Simulation summary

Crystal  Symmetry  Case  Functional  Remark  Result
reaction CoO(iPr-amd)* → CoO* + iPr-amd* on Co(0001)  -  iPr-amd: N,N'-diisopropylacetamidinate  rev-vdW-DF2  this method puts whole depositions too far uphill  ΔE<sub>rxn</sub> (species adsorbed separately) 0.63 eV
α-cristobalite SiO2(101) with 4.9 single silanols per nm²  -  band of the bend of CH bonded to two C and Hf (the 5th highest in wavenumber of 5 such; 2 modes per cell) at the reacting site after the step O-H* + Hf(MeCp)2Me(OMe) → O-Hf(MeCp)2(OMe)* + CH4, 1.6 nm² cell  r2SCAN+rVV10  not checked against measurements; the product may have lower forms  surface-normal component of the infrared intensity per cell 5.8 km/mol
sphalerite-structure GaN:Y (8.33 at.% of cations)  -  stress-free, one quasi-random Ga44Y4N48 cell  HSE06 on r2SCAN+rVV10 geometries  not checked against measurements  E<sub>VBM</sub> − E<sub>VBM</sub>(wurtzite), aligned at the anions -0.02 eV; LUMO level relative to the wurtzite phase's LUMO, aligned at the anions -0.15 eV
hydrogen-terminated AlN(0001) surface  -  reaction Mg(C5H5)2(g) + H* → MgC5H5* + C5H6(g) (exchange with a surface group; the molecule's C atom bonds to the surface group's H atom, and the rest of the molecule stays on the surface) at a surface Al atom, H on three top atoms in four, 1.00 nm² cell  rev-vdW-DF2//r2SCAN+rVV10  not checked against measurements; the product isn't quite the equation's  activation energy of the reverse reaction starting from the adsorbed products 2.27 eV
silicon (100) surface in the 2×1 reconstruction with one hydrogen atom bonded to each dimer atom  -  O atom (in CO; bonded to C) of reacted CO (inserted into a surface Si-Si bond), coverage 0.85 per nm²  PBEsol ΔSCF on r2SCAN+rVV10 geometries  other products may be lower; less sure, as electrons probably drifted into a level that the hole pulls down  O 1s BE (vs. E<sub>vac</sub> of the adsorbate-free surface, one-point calibration to experiment) 535.59 eV
monoclinic Ga<sub>2</sub>O<sub>3</sub>  -  Fe at an interstitial site, in the lowest form on its migration path  PBEsol  a rival form or path lies close; the supercell may bias an open shell's anisotropy; not checked against measurements  minimum principal component of the elastic dipole tensor, charge state +3, Fermi level at the valence band maximum (positive for expansion) 13.3 eV; elastic dipole tensor, middle principal component, q = +3, E<sub>F</sub> at VBM, positive if the defect expands the lattice 15.5 eV; largest elastic dipole eigenvalue at charge +3, Fermi energy at the valence-band maximum (positive if the lattice expands) 22.8 eV
amorphous mixed oxide of indium, gallium and zinc in the atomic proportions 4:2:3  -  O atom (bonded to 4 In; 3.17 Å from the defect) at an O vacancy holding two H (charge +2; as one H on metal and a hydroxyl; the missing O was bonded to 3 In; nearest metals In at 2.0 Å, In at 2.2 Å, In at 2.2 Å, Ga at 3.0 Å and Zn at 3.1 Å)  r2SCAN  not checked against measurements; a learned potential made the glass; without the cell's charged background, about 0.2 eV higher per unit of positive charge; with the core hole its sign may differ  O 1s XPS binding energy shift (initial-state approximation) referenced to the mean of all O sites in the defect-free film -0.13 eV; initial-state ΔBE(O 1s) vs. the same atom without the defect 0.31 eV
P21/c HfO<sub>2</sub> with 12.5% of the cations replaced by B, charge-balanced by O vacancies at 3.12% site concentration  -  stress-free, one quasi-random Hf28B4O62 cell  r2SCAN+rVV10  not checked against measurements  ⟨ε<sub>∞</sub>⟩ 4.28
free-standing monolayer MoSSe (Janus 2H)  -  -  r2SCAN+rVV10  such values missed their lab check  VBM w.r.t. vacuum -5.88 eV
amorphous AlF3  -  reaction Al* + 3 F* + Hhfac(g) → Al vacancy + AlF2(hfac)(g) + HF(g) at a top Al atom (originally bonded to 5 F), 1.39 nm² cell  rev-vdW-DF2//r2SCAN+rVV10  r2SCAN+rVV10 missed its lab check on which materials etch; one site of one small amorphous model  ΔE<sub>rxn</sub> per atom removed (overall reaction) 2.88 eV
CO<sub>2</sub>* → CO* + O* on Ru(0001) precovered with 9.8 × 10¹⁴ CO cm⁻²  -  1.02 nm² cell  RPBE//rev-vdW-DF2  the barrier may be too high, as the path starts above the reactants' lowest state; it binds differently on the clean surface  difference in gas-referenced transition-state energy between the covered and clean surfaces (covered − clean) 0.95 eV
Ti  P63/mmc  W migration by the vacancy mechanism, on Ti's site, paired with a vacancy of Ti  r2SCAN  this method missed its lab check on differences between solutes; a lower path may be missing  intrinsic diffusion activation energy (equilibrium vacancies) 2.81 eV; diffusion activation energy at constant vacancy concentration 0.47 eV
amorphous mixed oxide of indium, gallium and zinc in the atomic proportions 3:1:2  -  H atom (of a hydroxyl; nearest O at 0.966 and 2.52 Å; its O has In at 2.21 Å (which has 5 O), In at 2.26 Å (6 O), In at 2.37 Å (6 O)) at interstitial H (charge +1; as a hydroxyl; nearest metals Ga at 2.7 Å, In at 2.8 Å, In at 2.8 Å, In at 2.8 Å and Zn at 2.9 Å)  LAK on r2SCAN geometries  such values missed their lab check, which had only other elements; a learned potential made the glass; includes a lasting rearrangement of the glass  ²H quadrupole coupling C_Q (eQV_zz/h) 0.306 MHz; quadrupole asymmetry parameter η 0.01
elementary step NbCl<sub>5</sub>* + SiH<sub>3</sub>* → NbCl<sub>4</sub>* + SiH<sub>3</sub>Cl* on Si-terminated NbSi<sub>2</sub>(10-12)  -  -  optB88-vdW//rev-vdW-DF2  the same calculation in rev-vdW-DF2 missed its lab check; only an estimate, as no saddle converged; further bonds break past the saddle  activation energy relative to the separately adsorbed reactants 1.48 eV
gallium zinc oxide (amorphous, 1 Ga per 2 Zn)  -  Zn atom (bonded to 4 O; 3.16 Å from the defect) at interstitial H (charge -1; as a hydroxyl; nearest metals Ga at 2.3 Å, Ga at 2.5 Å, Ga at 2.6 Å, Zn at 3.1 Å and Zn at 3.1 Å)  LAK on r2SCAN geometries  such values missed their lab check; a learned potential made the glass; metals trap two of the electrons, and in HSE06 such forms are almost never as stable as charge +1  C_Q(⁶⁷Zn) 19.6 MHz
indium gallium oxide (amorphous, 1 In per 1 Ga)  -  O atom (neighbours In at 2.09 Å (which has 5 O), In at 2.09 Å (5 O), In at 2.15 Å (6 O); 2.42 Å from the defect) at an O vacancy (charge +2; the missing O was bonded to 3 In and 1 Ga; nearest metals Ga at 2.0 Å, In at 2.3 Å, In at 2.5 Å, In at 2.7 Å and In at 3.3 Å)  LAK with a full core hole on r2SCAN geometries  such values missed their lab check; a learned potential made the glass  change in oxygen K-edge X-ray absorption onset energy from that of the same atom without the defect -0.30 eV; O K-edge absorption centroid shift relative to the same atom without the defect -0.21 eV